Simulation summary

[r2SCAN] metallic silver (Fm-3m, cubic), in tension along [100], other stresses relaxed (remark: past the first instability in r2SCAN): elastic strain energy per atom under a tensile strain of 12.5% = 43.9 meV per atom, elastic strain energy per atom under a tensile strain of 15% = 63.3 meV per atom, elastic strain energy per atom under a tensile strain of 17.5% = 85.7 meV per atom, elastic strain energy per atom under a tensile strain of 20% = 110.7 meV per atom, elastic strain energy per atom under a tensile strain of 22.5% = 138.0 meV per atom, elastic strain energy per atom under a tensile strain of 25% = 167.3 meV per atom
[r2SCAN] disilicon dinitride oxide (Cmc21, orthorhombic), sinoite structure, axes c < b < a, in tension along [001], other stresses relaxed: elastic strain energy per atom under a tensile strain of 15% = 253.4 meV per atom, elastic strain energy per atom under a tensile strain of 17.5% = 334.0 meV per atom, elastic strain energy per atom under a tensile strain of 20% = 419.0 meV per atom, elastic strain energy per atom under a tensile strain of 22.5% = 504.2 meV per atom, elastic strain energy per atom under a tensile strain of 25% = 584.6 meV per atom
[r2SCAN] elemental ruthenium (P63/mmc, hexagonal), ordered alloy with Hf substituting for 1 of 16 Ru atoms, neutral Ru15Hf cell of symmetry P-6m2, in tension along [0001], other stresses relaxed (remark: run without spin, though a magnetic state lies lower at the highest stress): elastic strain energy per atom under a tensile strain of 15% = 310.2 meV per atom
[r2SCAN] InP (F-43m), ordered alloy with Mg on 1 of 8 In sites, neutral In7MgP8 cell of symmetry F-43m, in tension along [111], other stresses relaxed: elastic strain energy per atom under a tensile strain of 1% = 0.7 meV per atom, elastic strain energy per atom under a tensile strain of 2.5% = 4.2 meV per atom, elastic strain energy per atom under a tensile strain of 5% = 17.0 meV per atom, elastic strain energy per atom under a tensile strain of 7.5% = 38.5 meV per atom, elastic strain energy per atom under a tensile strain of 10% = 68.6 meV per atom, elastic strain energy per atom under a tensile strain of 12.5% = 106.1 meV per atom